## an O vacancy in amorphous In-Ga-Zn oxide (In:Ga:Zn = 1:3:2), 168-atom sample no. 1
DD-PBE0 results
remark: a learned potential made the glass; not checked against measurements; corrected for the glass's own relaxation
energy separation EC − ET for the +2/0 transition between the lowest-energy sites of the two charge states: 0.32 eV

## O-site F dopant in low-density a-InGaZnO4 (5.53 g/cc), O site, original bond lengths 1.96 Å (Zn), 2.05 Å (In), 2.07 Å (In)
HISS results
remark: a learned potential made the glass; not checked against measurements; one site in one model; the ion has left its site, so it's more like an interstitial near a neutral vacancy
transition level (-1/+1) below Ec: 0.20 eV

## Cl on O's site in amorphous In-Ga oxide (In:Ga = 1:2), at an O site originally bonded to Ga at 1.87 Å, Ga at 1.88 Å, Ga at 2.04 Å
DD-PBE0 results
remark: a learned potential made the glass; not checked against measurements; one site in one model
transition level (-1/+1) below Ec: -0.34 eV

## one Cl atom replacing one O atom in amorphous In-Ga-Zn oxide (In:Ga:Zn atomic ratio 2:1:2), site-averaged value
HISS results
remark: a learned potential made the glass; not checked against measurements; some of its traps are shallow in r2SCAN, and may ionise in a larger cell
transition level (-1/+1) below Ec: -0.63 eV

## an O vacancy in amorphous Ga2O3, 180-atom sample no. 8
HSE06 (relaxed in HSE06) results
remark: a learned potential made the glass; not checked against measurements; the RPA puts such levels lower in energy
energy separation EC − ET for the +2/0 transition between the lowest-energy sites of the two charge states: 0.73 eV

## N_O in amorphous In-Ga oxide (In:Ga = 3:1), O site, first shell in the undefected cell: 2 Ga at 1.89, 1.98 Å + 2 In at 2.15, 2.45 Å
HSE06 results
remark: a learned potential made the glass; not checked against measurements, and a related check on crystals missed; the RPA puts such levels lower in energy; one site in one model
transition level (-1/+1) below Ec: 0.31 eV

## hydrogen interstitial defect in a-In-Zn-O, In/Zn = 1/2, sample #6, 156 atoms
HISS results
remark: a learned potential made the glass; not checked against measurements
(+1/-1) transition level below the conduction band minimum (most stable site for each charge state, hydride only for charge -1): -0.59 eV
energy separation EC − ET for the +1/-1 transition between the lowest-energy sites of the two charge states: -0.59 eV

## oxygen interstitial defect in a-Ga-Zn-O, Ga/Zn = 2/1, at a site where it rests at charge 0 as a peroxide ion, with O bonded to Ga at 1.89 Å, Zn at 2.10 Å, and O bonded to Ga at 1.95 Å, Zn at 2.16 Å, Zn at 2.22 Å
DD-PBE0 results
remark: a learned potential made the glass; not checked against measurements, and a related check on crystals missed; one site in one model; includes a lasting rearrangement of the glass
transition level (-2/0) below Ec: 2.26 eV
transition level (-2/0) above Ev: 2.39 eV

## N on O's site in amorphous In-Ga-Zn oxide (In:Ga:Zn = 10:1:1), at an O site originally bonded to In at 2.01 Å, In at 2.12 Å, In at 2.14 Å
HSE06 results
remark: a learned potential made the glass; not checked against measurements, and a related check on crystals missed; the RPA puts such levels lower in energy; one site in one model
transition level (-1/+1) below Ec: 0.41 eV

## hydrogen interstitial defect in amorphous In-Ga-Zn oxide of metal composition In:Ga:Zn = 3:2:1, sample #8, 174 atoms
r²SCAN results
remark: a learned potential made the glass; not checked against measurements; the RPA puts such levels lower in energy
(+1/-1) transition level below the conduction band minimum (most stable site for each charge state, hydride only for charge -1): -0.87 eV

## N on O's site in amorphous In-Zn oxide (In:Zn = 1:3), at an O site originally bonded to Zn at 1.95 Å, Zn at 1.99 Å, Zn at 2.04 Å, In at 2.08 Å
r²SCAN results
remark: a learned potential made the glass; not checked against measurements, and a related check on crystals missed; the RPA puts such levels lower in energy; one site in one model; may include the glass's own relaxation
transition level (-1/+1) below Ec: 0.36 eV

## N on O's site in amorphous In-Ga-Zn oxide (In:Ga:Zn = 4:2:3), at an O site originally bonded to Ga at 1.85 Å, In at 2.09 Å, In at 2.14 Å
HSE06 (relaxed in HSE06) results
remark: a learned potential made the glass; not checked against measurements, and a related check on crystals missed; one site in one model
donor level (0/+1) below Ec: 1.17 eV
donor level (0/+1) above Ev: 1.10 eV

## F_O in amorphous Ga-Zn oxide (Ga:Zn = 1:5), O site originally coordinated by two Zn at 1.88 and 1.90 Å and one Ga at 1.98 Å
HISS results
remark: a learned potential made the glass; not checked against measurements; one site in one model
transition level (-1/+1) below Ec: -0.73 eV

## N_O in amorphous In-Zn oxide (In:Zn = 5:1), O site originally coordinated by Zn (2.07 Å) and three In (2.16, 2.19 and 2.33 Å)
HSE06 results
remark: a learned potential made the glass; not checked against measurements, and a related check on crystals missed; the RPA puts such levels lower in energy; one site in one model; includes a lasting rearrangement of the glass
transition level (-1/+1) below Ec: 0.37 eV

## an interstitial O2 molecule in amorphous In-Zn oxide (In:Zn = 1:1), at a site beside a void where it rests at charge -1 as a superoxide ion, with O bonded to Zn at 1.99 Å, Zn at 2.09 Å, and O bonded to Zn at 2.32 Å, In at 2.41 Å
r²SCAN results
remark: a learned potential made the glass; not checked against measurements, and a related check on crystals missed; one site in one model; includes a lasting rearrangement of the glass
double acceptor level (-2/-1) below Ec: 0.47 eV

## self-trapped hole center in the peroxide configuration (q = +2) in amorphous In-Ga-Zn oxide (5:1:3 cation ratio), localized within a few Å of an O site at the valence band maximum, originally coordinated by one Zn (2.00 Å) and two In (2.09, 2.14 Å)
DD-PBE0 results
remark: a learned potential made the glass; not checked against measurements, and a related check on crystals missed; one site in one model
transition level (0/+2) below Ec: 1.55 eV
transition level (0/+2) above Ev: 1.40 eV